Computed values

Compound, Case, Functional, Mean travel of the anions relative to the cations [Å], Effective charge of an anion over its travel [e]
polar orthorhombic (Pca21) ZrO2 with uncompensated vacancies on 4.69% of the O sites, "stress-free, Zr32O61 cell, uniform polarization reversal with oxygen crossing the cation planes, through Pbcm", r²SCAN+rVV10, 0.691, -2.02
wurtzite-type AlN with zinc substituted on 25% and zirconium on 25% of the cation sites, "stress-free, one quasi-random Al24Zn12Zr12N48 cell, uniform polarization reversal through the layered hexagonal structure", r²SCAN+rVV10, 1.085, -2.95